With r2SCAN with a full core hole, we obtain for an O atom (of a hydroxyl; neighbours Zn at 1.96 Å (which has 4 O), Zn at 2.14 Å (5 O), Ga at 2.30 Å (6 O); H at 0.983 Å; 0.98 Å from the defect) at interstitial H (charge +1; as a hydroxyl; nearest metals Ga at 2.5 Å, Zn at 2.5 Å, Zn at 2.7 Å, Ga at 2.8 Å and Ga at 3.0 Å) in amorphous InGaZnO4 (convolved with a 1 eV broadening function, energies calibrated on the observed peak of ZnO) (remark: not checked against measurements; a learned potential made the glass; includes a lasting rearrangement of the glass) a peak cross-section of the O K-edge absorption (the only peak) of 1.32 Mb.

Calculations on an O atom (neighbours Zn at 1.96 Å (which has 4 O), Zn at 1.98 Å (4 O), In at 2.16 Å (5 O), In at 2.28 Å (6 O)) in amorphous multicomponent oxide with In, Ga and Zn cations in a mole ratio of 5:1:3 (pristine structure from quench run 3, 1 eV line broadening, absolute energy scale set by the measured peak of ZnO) with LAK with a full core hole on r2SCAN geometries (remark: not checked against measurements; a learned potential made the glass) yield a peak cross-section of the O K-edge absorption (1st of 2 peaks) of 1.21 Mb and a peak cross-section of the O K-edge absorption (2nd of 2 peaks) of 0.75 Mb.

Calculations on an O atom (of a hydroxyl; neighbours Zn at 2.02 Å (which has 4 O), Zn at 2.05 Å (4 O), In at 2.30 Å (6 O); H at 0.993 Å; 0.99 Å from the defect) at interstitial H (charge +1; as a hydroxyl; nearest metals Zn at 2.3 Å, Zn at 2.4 Å, In at 2.7 Å, In at 2.8 Å and Ga at 2.9 Å) in amorphous In-Ga-Zn oxide (In:Ga:Zn = 4:2:3) (1 eV broadening, energy scale calibrated to ZnO's measured peak) with LAK with a full core hole on r2SCAN geometries (remark: not checked against measurements; a learned potential made the glass; the structure isn't a minimum in HSE06; includes a lasting rearrangement of the glass) yield a peak cross-section of the O K-edge absorption (the only peak) of 1.16 Mb.

Calculations on an O atom (neighbours Ga at 1.83 Å (which has 4 O), Zn at 1.92 Å (4 O), Zn at 1.92 Å (4 O); 3.5 Å from the defect) at an O vacancy (charge 0; the missing O was bonded to 2 In and 1 Ga; nearest metals Ga at 1.6 Å, In at 1.7 Å, In at 2.2 Å, Zn at 2.7 Å and Ga at 2.7 Å) in amorphous multicomponent oxide with In, Ga and Zn cations in a mole ratio of 1:3:2 (convolved with a 1 eV broadening function, energies calibrated on the observed peak of ZnO) with r2SCAN with half a core hole (remark: not checked against measurements; a learned potential made the glass) yield a peak cross-section of the O K-edge absorption (1st of 3 peaks) of 1.14 Mb, a peak cross-section of the O K-edge absorption (2nd of 3 peaks) of 0.63 Mb and a peak cross-section of the O K-edge absorption (3rd of 3 peaks) of 0.59 Mb.